Simulation summary

With GGA-PBEsol, we obtain for the (0001) surface of 4H hexagonal silver (film 11.7 angstroms in thickness) a mean nearest-neighbour distance of 2.851 angstrom, an extent of the slab's atomic coordinates along the surface normal of 9.276 angstrom and a minimum distance between any two atoms of 2.850 angstrom.
Calculations on the (010) surface of ScVSi2 (space group #26) (film 10.1 angstroms in thickness) with GGA-PBEsol yield a mean nearest-neighbour distance of 2.467 angstrom, an extent of the slab's atomic coordinates along the surface normal of 9.129 angstrom and a minimum distance between any two atoms of 2.346 angstrom.
With GGA-PBE, we obtain for the (100) surface of Pt2Si (space group I4/mmm) (4.0 Å film) a mean nearest-neighbour distance of 2.432 angstrom, an extent of the slab's atomic coordinates along the surface normal of 1.985 angstrom and a minimum distance between any two atoms of 2.432 angstrom.
Calculations on a (0001) surface slab of lead (Pb) (thickness of about 12 Å, with substitution of the outermost Pb by Ge) with GGA-PBEsol yield a mean nearest-neighbour distance of 3.047 angstrom, a thickness between the outermost atoms of 7.742 angstrom and a distance from a substituent to the closest unsubstituted atom of the slab of 3.047 angstrom.
Calculations on the (0001) surface of Fe2PtNi9 (space group P-3m1) (18.6 Å film) with GGA-PBE yield a mean nearest-neighbour distance of 2.498 angstrom, an extent of the slab's atomic coordinates along the surface normal of 16.53 angstrom and a minimum distance between any two atoms of 2.463 angstrom.
Calculations on the (001) surface of MnCu5 (space group #10) (film 12.7 angstroms in thickness) with GGA-PBE yield a mean nearest-neighbour distance of 2.570 angstrom, an extent of the slab's atomic coordinates along the surface normal of 10.60 angstrom and a minimum distance between any two atoms of 2.559 angstrom.
With GGA-PBE, we obtain for the (11-20) surface of InAl2P3 (space group #156) (film 8.0 angstroms in thickness) a mean nearest-neighbour distance of 2.385 angstrom, an extent of the slab's atomic coordinates along the surface normal of 6.827 angstrom and a minimum distance between any two atoms of 2.332 angstrom.
With PBE+D3(BJ), we obtain for a 2D slab of zirconium nitride bromide (ZrNBr) (space group #166) (2 ML) a mean nearest-neighbour distance of 2.391 angstrom, a thickness between the outermost atoms of 16.32 angstrom and an average interlayer distance d of 9.755 angstrom.